Calculated properties

1. amorphous Ga-Zn oxide (Ga:Zn = 1:1), Zn atom (bonded to 5 O; 3.96 Å from the defect) at an O vacancy holding one H (charge -1; as H on metal; the missing O was bonded to 1 Ga and 3 Zn; nearest metals Zn at 1.7 Å, Ga at 1.7 Å, Zn at 1.8 Å, Zn at 2.1 Å and Zn at 3.7 Å): r²SCAN (remark: not checked against measurements; a learned potential made the glass; it may ionize in a larger cell; metals trap two of the electrons; without the cell's charged background, about 0.2 eV higher per unit of positive charge; with the core hole its sign may differ) initial-state Zn 1s binding-energy shift (relative to its element's mean in the defect-free film) -0.28 eV, initial-state Zn 1s binding-energy shift (relative to the same atom without the defect) -0.05 eV
2. 4H-SiC, Os(Si), 4H polytype, charge +1, spin 1/2, on the quasi-cubic site of Si, about Cs symmetry, nucleus: Os with 4 C at 1.95 to 1.98 Å, part of the defect and with the most spin: r2SCAN on HSE06 geometries (remark: transition-metal guests' couplings missed their lab check; the orbital term is left out, and may be large; the isotropic part lacks core polarization; in a test radical the isotropic part was over 25% off the all-electron value) axial ¹⁸⁹Os hyperfine coupling b (A∥ = a + 2b) -54.8 MHz
3. thermal ALD cycle Ir(CH2CHCH2)3/purge/CH3CH2I/purge/H2/purge for Ir growth on Ir(111), doses: 10 Pa for 2 s then 100 Pa for 10 s then 100 Pa for 10 s, with 5 s purges: a mean-field microkinetic model on optB88-vdW//rev-vdW-DF2 (worse than guessing on published processes) (remark: this model missed its lab check; the precursor already loosens a ligand as it lands; the model has no sink for the precursor's carbon, so any that stays limits growth; self-limited growth, with solid C favoured) net Ir growth per cycle (100 °C) 0.27 atoms/nm²
4. 2H-phase MoTe2 (P63/mmc) with 3.12% Re-for-Mo substitution (dopant concentration 4.1×10²⁰ cm⁻³), bulk, neutral dopants in a periodic supercell, pristine r2SCAN+rVV10 lattice constants, C2v site symmetry, SOC neglected: LAK on r2SCAN+rVV10 geometries (remark: not checked against measurements; another form is close in energy, and other methods may prefer it; other states lie between the host-like edges) calculated change in the band gap on doping (between the host-like band edges) -0.003 eV
5. cubic BN (F-43m) doped with Ge on 6.25% of the B sites (5.3×10²¹ cm⁻³), regularly spaced neutral dopants, constrained to the pristine r2SCAN cell, no SO coupling: TASK on r2SCAN geometries (remark: not checked against measurements) mean energy of the Ge s level in the conduction band (above the valence band edge) 8.36 eV, bottom of the Ge s level in the conduction band (above the valence band edge) 8.22 eV, top of the Ge s level in the conduction band (above the valence band edge) 8.44 eV, filling of the Ge s level in the conduction band 0.0 %, share on Ge of the Ge s level in the conduction band 33 %
6. amorphous In-Ga-Zn-O (In:Ga:Zn = 2:3:1), Zn atom (bonded to 4 O at 1.90 to 2.14 Å), quenched structure 5, no defects: LAK on r2SCAN geometries (remark: such values missed their lab check; a learned potential made the glass) quadrupole coupling C_Q of ⁶⁷Zn -32.8 MHz
7. Ge(100)-(2×1), with one SH and one H on each dimer, and every SH on the same side of the row, recoil ejection of GeH from the surface, kick along the outward normal to the group GeH as a whole, which has 3 Ge-Ge bonds to the surface and whose Ge lies 2.34 Å below the highest atom, 1.28 nm² cell at 0 K: r²SCAN (remark: on a coarse k-mesh that may miss the band edges) calculated band gap of the slab (before the kick) 1.40 eV
8. bare Ru(0001), band of the skeletal bend at W bonded to five F and three Ru (mixed with the Ru-F stretch of F bonded to Ru and W; the lower in wavenumber of 2 such; one mode per cell) at the reacting site before the step WF5* → WF4* + F* (earlier: WF6 dissociates at its bond to F), 1.0 nm² cell: GGA-PBEsol (remark: such values missed their lab check in r2SCAN+rVV10) harmonic wavenumber 319 cm-1
9. Co at the symmetric Σ9 (221)[1-10] tilt GB in Rh (fcc), 1.15 at/nm² of solute: GGA-PBEsol (remark: the same calculation in r2SCAN missed its lab check) segregation energy from its most stable site in bulk Rh (negative if bound) (most stable site) -0.17 eV
10. Ni2Al3 [P-3m1], free-standing 0.2 nm thick (11-20) film, 1 atomic layer: r²SCAN density of states at the Fermi level 0.814 states/(eV atom)
11. clean aluminum (111) surface, ordered monolayer of the alkyne C10H18 (R-C≡CH → RCC* + ½ H2, R = octyl), 4.15 molecules/nm², 2 per cell: optB88-vdW on rev-vdW-DF2 geometries (remark: this kind of calculation missed its lab check; such changes were mostly too negative; noisy by about 0.05 eV; a thicker slab binds a little more weakly) change in work function on coating -1.17 eV
12. B-Nb2O5, K(Nb): r²SCAN Bader charge of the K atom (defect charge +4) 0.88 e, Bader charge of the K atom (defect charge +3) 0.87 e, Bader charge of the K atom (defect charge 0) 0.85 e, Bader charge of the K atom (defect charge -1) 0.85 e, Bader charge of the K atom (defect charge -2) 0.84 e, Bader charge of the K atom (defect charge -4) 0.83 e
13. In-Ga-O in the amorphous phase (In:Ga at. ratio 2:1), H atom (neighbours Ga at 1.57 Å (which has 4 O), In at 2.10 Å (3 O); nearest O at 2.41 and 2.69 Å) at an O vacancy holding one H (charge -1; as H on metal; the missing O was bonded to 1 In and 2 Ga; nearest metals In at 1.5 Å, Ga at 2.1 Å, Ga at 2.1 Å, In at 3.2 Å and Ga at 3.4 Å): r²SCAN (remark: such values missed their lab check, which had only other elements; a learned potential made the glass; the structure isn't a minimum in HSE06; it may ionize in a larger cell; metals trap two of the electrons, and in HSE06 such forms are almost never as stable as charge +1) quadrupole coupling C_Q of ²H 0.079 MHz, field-gradient asymmetry η 0.13
14. sphalerite ZnTe, F(Te), charge state +1, F relaxed off-center: r2SCAN + T-matrix (remark: not checked against measurements; the defect's scattering is probably a little low; a charged defect's resonance can depend on the cell's size) lowest resonant phonon-scattering frequency (sharp or broad, from the scattering phase shifts) 2.4 THz
15. gas-phase dissociative ionization e⁻ + ScPhCl2 → ScCl2⁺ + Ph + 2 e⁻: PBE0-D3(BJ)//ωB97X-D3(BJ) (remark: not checked against measurements) thermochemical threshold energy at 0 K 10.46 eV
16. GeSe2 in non-crystalline form, one H2O molecule, most favorable site in one cell, center to nearest glass atom 2.76 Å before insertion, shortest contact after insertion 2.35 Å for H–Se, no thermal motion: r2SCAN+rVV10 (remark: a learned potential made the glass) Bader charge of the molecule -0.07 e, longest bond length in the molecule 0.983 Å, largest displacement of an atom of the glass 0.22 Å, strain energy of the glass 0.08 eV